compound  system  method  remark  Bader atomic charge q(Zr) in the electronic ground state [e]  QTAIM charge of Zr in the presence of the core hole, including the hole's charge [e]
hydroxylated m-ZrO2(-111) slab with 4.5 bridge-bonded OH per nm² of surface  surface Zr atom (bonded to 7 O, and to O of the adsorbate; 1.7 Å below the adsorbate-free surface's top heavy atom) beside intact adsorbed Si(OEt)4, adsorbate coverage of 0.75 per nm²  r2SCAN on r2SCAN+rVV10 geometries  a bond of the surface opens  2.65  2.70